Simulation summary

Formula, Space group, System, Theory, Result
IrPtCu2, P4mm, on the lattice of IrNiCu2, HSE, density of electronic states g(E) within roughly 0.2 eV on either side of the Fermi level 0.538 states/eV per atom; average electron speed at the Fermi level 5.392 10⁵ m/s
RbKLaYO4, P2/m, -, r²SCAN, volume 18 Å^3/atom
TiMoN, Pmn21, -, GGA-PBEsol, enthalpy of formation -1.0 eV/atom
Sn3Se2Te, P21/m, -, GGA-PBEsol, Hill shear modulus 31.06 GPa; Young's modulus (Voigt–Reuss–Hill average) 77.79 GPa; Poisson's ratio (Hill) 0.252; longitudinal wave speed cL in a polycrystal 3.831 km s⁻¹; isotropic aggregate VS 2.205 km s⁻¹; Debye temperature ΘD from the average sound velocity 240.7 K